DFT results

We ran r²SCAN on Ti3Al2Sn in Cmmm and found that its elastic constant C11 is 181 GPa, its elastic constant C12 is 85.8 GPa, its elastic constant C13 is 75.6 GPa, its elastic constant C22 is 178 GPa, its elastic constant C23 is 74.3 GPa and its elastic constant C33 is 194 GPa.
When MnPd4Pt4 in I4/mmm is calculated with r²SCAN, the elastic constant C11 is 328 GPa, the elastic constant C12 is 118 GPa, the elastic constant C13 is 178 GPa, the elastic constant C33 is 260 GPa, the elastic constant C44 is 95.9 GPa and the elastic constant C66 is 39.4 GPa.
We ran r2SCAN+U on Mg2ScMoO6 in P1 and found that its elastic constant C44 is 87.1 GPa, its elastic constant C55 is 80.8 GPa, its elastic constant C66 is 87.7 GPa, its elastic constant C14 is 2.6 GPa, its elastic constant C15 is -11.3 GPa and its elastic constant C16 is 3.7 GPa.
When K2PrCl5 in Pnma is calculated with r2SCAN+rVV10, the elastic constant C44 is 18.9 GPa, the elastic constant C55 is 10.1 GPa and the elastic constant C66 is 15.8 GPa.
We ran r2SCAN+rVV10 on Rb4Zr6CCl18 in C2/m and found that its elastic constant C46 is 0.1 GPa.
We ran r²SCAN on CaNi6Si4 in P-6m2 and found that its elastic constant C11 is 261 GPa, its elastic constant C12 is 131 GPa, its elastic constant C13 is 127 GPa, its elastic constant C33 is 254 GPa and its elastic constant C44 is 84.3 GPa.
When Cu6TiVSe8 in P-4m2 is calculated with r²SCAN, the elastic constant C11 is 60.3 GPa, the elastic constant C12 is 28.6 GPa, the elastic constant C13 is 18.0 GPa, the elastic constant C33 is 71.8 GPa, the elastic constant C44 is 17.5 GPa and the elastic constant C66 is 26.7 GPa.
When Ba(H2PO4)2 in Pccn is calculated with r²SCAN, the elastic constant C44 is 11.7 GPa, the elastic constant C55 is 21.6 GPa and the elastic constant C66 is 21.0 GPa.